Task: estimate the GGA-PBE result for Mg3HgS3Se [Pm].
Answer: effective mass of electrons 0.18 m₀

Q: What does GFN1-xTB (tight binding) give for h-boron nitride [#194]?
A: The effective mass of electrons is 0.71 m₀.

Task: estimate the GGA-PBE result for Ge2SiN4 [#11] (uniaxial strain ε = +2% along [001]).
Answer: effective mass of electrons 0.32 m₀

Task: estimate the GGA-PBEsol result for CdZn3Se2Te2 [#6] (-1.2% biaxial strain parallel to (001)).
Answer: effective mass of electrons 0.07 m₀

Task: estimate the GGA-PBEsol result for alpha-V2O5 [Pmmn] (-0.5% biaxial strain in the (100) plane).
Answer: effective mass of electrons 2.67 m₀

Task: estimate the PBE+D3(BJ) result for a sheet of antimony(III) sulfide (lattice parameters set to Sb2Se3 values).
Answer: effective mass of electrons 0.17 m₀

Q: What does GGA-PBEsol give for Ba2TiOF6 [#9] (uniaxial strain ε = -1.5% along [010]) (remark: doubtful)?
A: The effective mass of electrons is 5.89 m₀.

Task: estimate the r²SCAN result for TiSiO4 [P321].
Answer: effective mass of electrons 2.44 m₀

Q: What does GGA-PBE give for BaAl2TiO6 [#44] (remark: doubtful)?
A: The effective mass of electrons is 4.75 m₀.

Task: estimate the GGA-PBE result for Ca3Zn2O5 [#166].
Answer: effective mass of electrons 0.35 m₀

Task: estimate the GGA-PBEsol result for Zn10SSe8Te [Cm] (-3% biaxial strain in the (001) plane, other dimensions held).
Answer: effective mass of electrons 0.11 m₀

Task: estimate the mBJ result for Li2TaNbO6 [#146] (+0.8% biaxial strain parallel to (0001)) (remark: doubtful).
Answer: effective mass of electrons 1.97 m₀